FeSiU(010) (space group #62), 5.8 Å slab
functional: PBEsol
calculated band gap: 0.00 eV